Calculated properties

Cd17Sr2 in R-3m
functional: r²SCAN
computed bandgap energy: 0.00 eV

Y3Sn2SbTe8 in C2/m
functional: r2SCAN+rVV10
total magnetic moment per atom: 0.00 μB per atom